Computed values

According to GGA-PBEsol, CsCl-type PdLi [Pm-3m] has an EPC constant λ of 0.153 and an electron mean free path at 300 K of 30.92 nm.
According to r²SCAN, orthorhombic-II HfO2 (under uniaxial strain of -3% in the [010] direction, other dimensions fixed) has a static relative permittivity of 23.1. Experimentally, unstrained HfO2 (phase not stated) has a static permittivity of 25 (bulk value).
According to OFR2, ordered InP0.5As0.5 [P3m1] (under biaxial strain of +1.2% in the (0001) plane) has a calculated minimum direct energy gap of 0.253 eV.
According to r²SCAN, Cs2SbF5 [Cmcm] has an average volume per atom of 21.3 Å³/atom.
At the r²SCAN level, AlBN2 [Pmn21] (at 4 GPa) shows an a-axis length of 2.814 Å, a unit-cell parameter b of 5.002 Å, a lattice parameter c of 4.489 Å, a ρ_calc of 3.459 g cm⁻³, a nearest-neighbor distance averaged over all atoms of 1.630 Å and a min. N–1NN distance of 1.542 Å.
According to MS0, GaPt2Ti [P6_3/mmc] has a density of states N(E) averaged over approximately E_F ± 0.2 eV of 0.437 states/eV per atom.
According to GGA-PBEsol, BeKSb [P-6m2] has a Debye temperature Θ_D from the average sound velocity of 291.0 K.
At the HISS level, Ag6In [C2/m] shows an average volume per atom of 18.2 Å³/atom.
According to vdW-DF-cx, InB4P4Sb [I-4] (on the lattice of GaB4P4Sb) has a calculated minimum direct energy gap of 1.531 eV.
According to HSE06+D3(BJ), CdI2-type TiTe2 (shear strain of +3% between the [1-100] and [11-20] directions) has a lowest optical phonon frequency at Γ (imaginary shown as negative) of 112.3 1/cm.
At the optB88-vdW level, Al2SeSBr2 [P-1] shows an enthalpy of formation of -1.34 eV/atom.
According to GGA-PBEsol, Pb4GeSe2Te3 [R3m] has a bulk modulus B of 50 GPa.
According to GGA-PBEsol, BaS2 [Immm] has a lowest optical phonon frequency at Γ (imaginary shown as negative) of 95.15 1/cm.
At the vdW-DF3-opt1 level, PtSr2H4 [I4/mmm] (under biaxial strain of +1% in the (001) plane) shows an average volume per atom of 14.3 Å³/atom.
According to PET-OMat-S (machine-learned potential), In2HgSe2Te2 [C2] has an enthalpy of formation of -0.38 eV/atom.
According to r²SCAN+D3(BJ), TiZr2SSe5 [Cm] has a lowest optical phonon frequency at Γ (imaginary shown as negative) of 49.09 1/cm.
According to HSE, LiBSe2 [I-42d] (under 1.5 GPa) has a calculated minimum direct energy gap of 2.719 eV.
At the r²SCAN level, Hf6NiGe2 [P-62m] (+1% uniaxial strain along [0001], other dimensions held) shows a lowest optical phonon frequency at Γ (imaginary shown as negative) of 96.50 1/cm.
According to GGA-PBEsol, MgCdZn4Te6 [P3m1] has an average volume per atom of 29.8 Å³/atom.
At the HSE level, HfCo3Zn2 [P4/mmm] (remark: doubtful: the cell isn't fully relaxed) shows an enthalpy of formation of -0.20 eV/atom.
At the GGA-PBEsol level, Ti3CuN [P63/mmc] (on the lattice of Ti3AuN) shows a density of states N(E) averaged over approximately E_F ± 0.2 eV of 0.864 states/eV per atom.
According to OFR2, Au3BiSe4 [C2/m] has a density of states N(E) averaged over approximately E_F ± 0.2 eV of 0.277 states/eV per atom.
At the sX-LDA level, Bi3Al2Ga3Sb2 [C2] (under biaxial strain of +1.6% in the (001) plane) shows a calculated electronic band gap of 0.00 eV.
At the vdW-DF3-opt2 level, BaCF [C2/m] shows an enthalpy of formation of -2.01 eV/atom.